Within DFT (PBEsol), HfSi8Ti2Zr (space group C222) is found to have a distance from titanium to the furthest atom in its first coordination sphere of 2.879 Å.
wurtzite CdTe (space group P63mc) (+0.8% biaxial strain in the (0001) plane) was studied in Stillinger-Weber (force field), where its E_strained − E_unstrained equals 0.825 meV per atom and its average in-plane stress (tensile positive) equals 0.463 GPa.
Within PBE+D3(BJ), S4SnW (space group Pmma) (+1% uniaxial strain along [010]) is found to have a distance from sulfur to the furthest atom in its first coordination sphere of 2.435 Å and a mean transverse strain ε_trans of -0.816 %.
Within DFT (PBE), CrSb2 (space group Pnn2) is found to have a theoretical band gap of 0.00 eV. In experiments on CrSb2 (Pnnm), the band gap is 0.16 eV (300 to 550 K, thermal gap, resistivity versus temperature).